{"compound": "Sr2ZrPbO6", "space_group": "P4/m", "method": "vdW-DF-C09", "remark": "doubtful: it includes the strain energy of another functional's geometry", "formation energy [eV atom⁻¹]": -2.75}
{"compound": "Zr2TiSSe5", "space_group": "Cm", "method": "r2SCAN+D3(BJ)", "shortest Se–neighbor distance in the first coordination shell [Å]": 2.577, "distance from Se to its farthest first-shell neighbor [Å]": 2.692}
{"compound": "YScSi2O7", "space_group": "C2", "method": "r2SCAN", "εs": 9.6}
{"compound": "LiAlSe2", "space_group": "R-3m", "method": "LDA", "hole effective mass mh* harmonically averaged over directions [m_e]": 0.478, "polycrystalline shear modulus in the Voigt-Reuss-Hill approximation [GPa]": 42.08, "VRH Young's modulus [GPa]": 101.5, "C11 [GPa]": 143.5, "C12 [GPa]": 35.15}
{"compound": "ordered AlTe0.5Se0.25S0.25", "space_group": "P3m1", "system": "ε_biax = +0.8% in the (0001) plane", "method": "PBE+D3(BJ)", "strain energy [meV atom⁻¹]": 0.982, "average in-plane stress (σxx + σyy)/2 (tensile > 0) [GPa]": 0.761}
{"compound": "ordered Sn0.25Ge0.75Se0.5Te0.5", "space_group": "Pm", "method": "r2SCAN", "theoretical electronic band gap [eV]": 0.00}
{"compound": "PbSi2Ge3", "space_group": "Cm", "system": "ε_biax = +1.5% in the (100) plane", "method": "PBE", "near-Fermi-level density of states (DOS, window half-width ≈ 0.4 eV) [states/eV per atom]": 0.121, "strain energy [meV atom⁻¹]": 3.446, "average in-plane stress (σxx + σyy)/2 (tensile > 0) [GPa]": 1.420}
{"compound": "ZrSnO4", "space_group": "C2", "system": "ε_biax = +1% in the (001) plane", "method": "LAK", "theoretical direct gap Eg,dir [eV]": 3.279}